Calculated properties

Crystal  Space group  System  Method  Remark  Result
amorphous In-Ga-Zn oxide (In:Ga:Zn = 2:1:3)  -  H atom (of a hydroxyl; nearest O at 1.039 and 1.48 Å; its O has Zn at 2.06 Å (which has 4 O), In at 2.08 Å (5 O), Zn at 2.26 Å (5 O)) at an O vacancy holding two H (charge +2; as one H on metal and a hydroxyl; the missing O was bonded to 3 In and 1 Zn; nearest metals In at 2.0 Å, Zn at 2.3 Å, In at 2.4 Å, In at 2.8 Å and Zn at 2.8 Å)  r²SCAN  such values missed their lab check, which had only other elements; a learned potential made the glass  quadrupolar coupling C_Q(²H) 0.120 MHz; quadrupole asymmetry parameter η 0.13
aqueous cleavage of the Si-Ge bond of SiH2-Ge on an edge of a ten-atom cage cut from silicon and capped with H, as on a (100) face, with Si elsewhere (a cluster model of SiGe) by F⁻  -  3 added explicit waters, c(etchant) = 1 mol/L, along the associative path  ωB97M-V/SMD//B3LYP-D4  this method missed its lab check; the change with temperature is unreliable; ωB97M-V's barriers for Ge and SiGe are far above those from measured etch rates  overall free-energy barrier ΔG‡ (80 °C, largest climb from the reactants or any earlier minimum) 96.6 kJ/mol; common logarithm of the transition-state theory (TST) rate per bond per second in 1 molar etchant at 80 °C -1.4
amorphous In-Ga-Zn oxide (In:Ga:Zn = 1:4:1)  -  Zn atom (bonded to 4 O at 1.87 to 2.26 Å), defect-free, quenched sample 4  r²SCAN  such values missed their lab check; a learned potential made the glass  ⁶⁷Zn quadrupolar coupling constant C_Q -37.4 MHz; quadrupole asymmetry parameter η 0.82
amorphous Zn2SiO4  -  reaction Si-O + HCl → Si-Cl + H-O of one molecule with one Si-O bond, at one 1.61 Å bond picked for a low transition state, with the attacked Si bonded to 4 O, and the leaving O to 1 Si and 2 Zn at angles of 100° and 163° to the bond, before the molecule comes  r²SCAN+rVV10  a learned potential made the glass  q_Bader(attacked Si) 3.22 e; leaving O Bader charge -1.50 e
reaction AlCl3* → AlCl2* + Cl* on Al-terminated RuAl(100) precovered with 1.9 chd per nm²  -  1.61 nm² cell, chd: 1,3-cyclohexadiene  harmonic transition-state theory on optB88-vdW//rev-vdW-DF2  the same calculation in rev-vdW-DF2 missed its lab check on clean surfaces' barriers; the saddle has no imaginary mode on a rigid slab; may be too fast, as any rise to the separated fragments isn't counted  log10 kf(200 °C) in s⁻¹ 6.9; log10 kf(300 °C) in s⁻¹ 7.9; log10 kf(400 °C) in s⁻¹ 8.7; log10(reaction probability per collision from the gas) at 300 °C, site blocking by the layer ignored 0.0
N(CH3)2 ligand dissociation Al(N(CH3)2)3* → Al(N(CH3)2)2* + N(CH3)2* on the Al/Ni-terminated (110) surface of NiAl at a PF3 precoverage of 3.7 nm⁻²  -  surface cell area 1.64 nm²  harmonic transition-state theory on r²SCAN+rVV10//rev-vdW-DF2  the same calculation in rev-vdW-DF2 missed its lab check on clean surfaces' barriers; may be too fast, as any rise to the separated fragments isn't counted  log10(reaction probability per collision from the gas) at 300 °C, site blocking by the layer ignored -1.9
orthorhombic antipolar Hf0.75Zr0.25O2 (space group No. 61, Pbca) containing gadolinium on 6.25% of its cation sites and charge-balancing oxygen vacancies on 1.56% of its O sites  -  cell and ions relaxed to zero stress, single Hf23Zr7Gd2O63 SQS cell  r²SCAN  not checked against measurements  ΔE vs. Pca2_1 -11.8 meV per formula unit
amorphous In-Zn oxide (In:Zn = 1:5)  -  Zn atom (bonded to 3 O and 1 H; to 4 O without the defect; 1.69 Å from the defect) at an O vacancy holding one H (charge +1; as H on metal; the missing O was bonded to 4 Zn; nearest metals Zn at 1.9 Å, Zn at 2.0 Å, Zn at 2.2 Å, Zn at 2.3 Å and Zn at 2.7 Å)  r²SCAN  not checked against measurements; a learned potential made the glass; without the cell's charged background, about 0.2 eV higher per unit of positive charge; with the core hole its sign may differ  initial-state Zn 1s binding energy relative to the average for zinc in the defect-free film 0.59 eV; initial-state Zn 1s core-level binding energy shift relative to the same atom in the defect-free structure 0.76 eV
zincblende Al0.75Sc0.25N with 2.08% of the cations replaced by Ca and 2.08% of the anions by O  -  cell and ions relaxed to zero stress, single Al35Sc12CaN47O SQS cell  r²SCAN+rVV10  -  effective coordination of Al atoms 4.0; average first-shell bond length of Al 1.907 Å; effective coordination of Sc atoms 4.0; average first-shell bond length of Sc 2.065 Å; effective coordination of Ca atoms 4.0; average first-shell bond length of Ca 2.214 Å
solid Se2Cl2  -  molecular crystal, space group P21/c, 4 formula units per primitive cell  PBE0-D4//rev-vdW-DF2  the same calculation in rev-vdW-DF2 missed its lab check on differences between like compounds; the crystal's bond lengths may be wrong, to judge by measurements  E_sub (no ZPE or thermal corrections) 70.0 kJ/mol; subl. enthalpy (298 K) 65.2 kJ/mol; D4 dispersion contribution to the static sublimation energy 73.4 kJ/mol
hydroxylated α-cristobalite SiO2(101) (single silanols, 4.9 OH/nm²)  -  reaction O-H* + Ti(OEt)4 → O-Ti(OEt)3* + EtOH (first ligand exchange), 1.63 nm² supercell  r²SCAN+rVV10  -  position of the slab's highest filled level on the vacuum scale following the reaction and release of any volatile product -6.73 eV; vacuum-aligned lowest empty level of the slab after reaction and purge of any gaseous product -2.61 eV; μ_after − μ_before for the surface in this step (per cell, outward component, without any gaseous product) 0.39 e Å
gas-phase protolysis Si(CH3)(N(CH3)2)(NH2)2 + NH3 → Si(N(CH3)2)(NH2)3 + CH4  -  -  CCSD(T)//ωB97X-D3(BJ)  -  ΔH_rxn at 298 K -71.0 kJ/mol
the gas-phase ion-pair formation e⁻ + WHCl5 → WCl5⁺ + H⁻ + e⁻  -  -  CCSD(T)//ωB97X-D3(BJ)  not checked against measurements  thermochemical threshold at 0 K 9.25 eV
hydrogen interstitial (H_i) in amorphous In-W oxide with In:W = 14:1  -  -  HISS  a learned potential made the glass; not checked against measurements; single trapped electrons weren't searched, and may be lower in hybrids; some of its traps are shallow in r2SCAN, and may ionise in a larger cell  standard deviation across samples of the thermodynamic (+1/-1) transition level, each charge state at its most stable site 0.19 eV
orthorhombic HfO2  Pca21  Sc incorporated on the Hf sublattice (Sc(Hf)), charge 0, spin 1/2, about C1 symmetry, nucleus: O with 2 Hf at 2.02 to 2.11 Å and 1 Sc at 2.16 Å, 2.68 Å from the atom with the most spin  HSE06  a lower, rearranged state exists; the electron may be partly the host's own; the sign means little, as η is near 1  ¹⁷O quadrupole coupling constant -0.97 MHz; η 0.95
reaction of adsorbed cyclo[CCH(O)CH2CH2CCHCH2CH2] with adsorbed O to adsorbed cyclo[CCH(O)CH2CH2CCHCHCH2] and OH on Rh(100)  -  -  rev-vdW-DF2  this method missed its lab check; a lower path, on which other bonds change too, may exist  ETS − EIS, with the reactants adsorbed separately as the initial state 1.42 eV